Calculated properties

| Compound | Symmetry | Functional | Result |
|---|---|---|---|
| CuY2Zn2 | C2/m, monoclinic | r²SCAN | Fermi-level density of states 0.71 per eV per atom |
| B2CaO6Pd | R-3, rhombohedral | r²SCAN | effective mass of holes in the a–b plane 2.6 m_e; effective mass of holes in the c direction 2.1 m_e |